Calculated properties

Calculations on WCl5 adsorbed on a full inhibitor layer of acetic acid (bound by AcOH + OH* → C2H3O2* + H2O; 3.4 per nm²) on a-SiO2 with a surface OH coverage of 4.1 per nm² (1.45 nm² cell) with r2SCAN+rVV10 (remark: one patch of a glass that a learned potential made; the slab has a lower form) yield a minimum interatomic distance between W of the adsorbed molecule and O of the inhibitor layer of 2.07 Å, a vertical distance of the precursor's W above the undisturbed layer's highest heavy atom of 0.2 Å and a net QTAIM (Bader) charge of the adsorbed species of -0.10 e.